First-principles data

PBEsol on HSE06 geometries gives the Zn-Ge pair (Zn_Al–Ge_Al) in wurtzite AlN (charge -1, spin 1/2, about C1 symmetry, nucleus: Al with 4 N at 1.84 to 1.90 Å, 3.21 Å from the atom with the most spin) (remark: this charge is never the stable one) an aluminum-27 nuclear quadrupole coupling eQV_zz/h of -4.23 MHz and an atomic spin population (Voronoi partitioning) of 0.015 electrons.